HSE06+SOC run on junction between GaAs1−xSbx (x = 0.3125) and AlAs1−xSbx (x = 0.625) (substrate: AlAs0.75Sb0.25(001)) finished: band offset CBM(AlAs0.375Sb0.625) − CBM(GaAs0.6875Sb0.3125) = 0.311 eV, band offset VBM(GaAs0.6875Sb0.3125) − VBM(AlAs0.375Sb0.625) = 0.118 eV, calculated band gap of GaAs0.6875Sb0.3125 = 0.821 eV, calculated band gap of AlAs0.375Sb0.625 = 1.25 eV
r2SCAN+rVV10 run on film of Pm-3m TmMg (110) on I4/m Ga2Te5 (121) finished: minimum atom–atom distance between film and substrate = 2.60 Å, interface dipole potential step ΔV = -1.08 eV
DFT (r2SCAN) run on Zr3P in Cmcm, no. 63 finished: ΔHf = -0.9 eV atom⁻¹
r2SCAN+rVV10 run on film of Pmc21 InGaN2 (100) [wurtzite (11-20)] on P42/nmc HfO2 (001) finished: work of separation W_sep = 1.67 J/m2, minimum atom–atom distance between film and substrate = 1.86 Å, interface dipole potential step ΔV = -0.260 eV
r2SCAN+rVV10 with HSE06 band edges run on P63mc GaN (10-10)/I41/amd TaBO4 (100) interface, fit 2 finished: band offset VBM(GaN) − VBM(TaBO4) = 2.07 eV, band offset CBM(GaN) − CBM(TaBO4) = -0.0203 eV
r2SCAN+rVV10 run on Pnma CoB(210) on Pnma SrSnO3(101) (remark: this method failed a lab check: work of separation) finished: work of separation W_sep = 1.98 J/m2
r2SCAN+rVV10 run on film of P42/mnm IrO2 (100) on P-3m1 CaMg2N2 (0001) (remark: this method failed a lab check: work of separation) finished: work of separation W_sep = 2.08 J/m2
DFT (r2SCAN) run on Mn7Ni8Be in Pm-3m finished: incompressibility = 157 GPa